formula & symmetry & case & theory & average transverse strain [%] \\
\hline
YSc2N3 & P-3m1 & +1.6% uniaxial strain along [1-100] & PBE & -0.309 \\
CdS & P6$_3$mc & under uniaxial strain of -0.75% in the [0001] direction & PBEsol & 0.238 \\
Hf$_3$S$_3$Te$_2$Se & P31m & under uniaxial strain of +1% in the [11$\bar{2}$0] direction & PBE+D3(BJ) & -0.177 \\
PtS$_2$ & P$\bar{3}$m1 & under uniaxial strain of +3% in the [1$\bar{1}$00] direction & PBE+D3(BJ) & -1.185 \\
ordered Al$_{0.5}$In$_{0.5}$ & P4/mmm & under uniaxial strain of +3% in the [001] direction & PBE & -1.289 \\
ordered Mo$_{0.5}$W$_{0.5}$N & P$\bar{3}$m1 & under uniaxial strain of -1.2% in the [0001] direction & PBE & 0.367 \\
HfTa4NbC6 & P3m1 & -2.4% uniaxial strain along [11-20] & PBEsol & 0.598 \\
Mg2SnSiN4 & I-4 & +1.6% uniaxial strain along [001] & PBE & -0.612 \\
ordered Mg$_{0.5}$Zn$_{0.5}$O & R$\bar{3}$m & under uniaxial strain of -1% in the [0001] direction & PBEsol & 0.242 \\
AlBN$_2$ & P3m1 & under uniaxial strain of -2% in the [11$\bar{2}$0] direction & PBEsol & 0.517 \\
ordered W$_{0.75}$Mo$_{0.25}$O$_3$ & P4 & under uniaxial strain of +2% in the [001] direction & PBEsol & -0.326 \\
ZnO & - & under uniaxial strain of +1% in the [0001] direction & PBE & -0.313 \\
BaSrTi$_2$O$_6$ & P4/mmm & under uniaxial strain of +0.5% in the [001] direction & PBEsol & -0.124 \\
CaTi$_4$S$_8$ & R$\bar{3}$m & under uniaxial strain of +1% in the [11$\bar{2}$0] direction & PBE & -0.239 \\
ordered In$_{0.5}$Al$_{0.5}$N & P3m1 & under uniaxial strain of +3% in the [0001] direction & PBEsol & -0.753 \\
rhombohedral LaAlO$_3$ & - & under uniaxial strain of +1.5% in the [11$\bar{2}$0] direction & PBEsol & -0.371 \\